Computed values

Calculations on Au3CuSn4 (C2/m) with PET-OMAD-S (machine-learned potential) yield a K0 of 85 GPa. Calculations on SnPbGe₂Se₄ (Pm, no. 6) with r2SCAN+rVV10 (remark: doubtful: the cell and its end members may not have kept one structure) yield an excess enthalpy over a mechanical mixture of P21/m SnGeSe₂ and P21/m PbGeSe₂ of -3.874 meV atom⁻¹.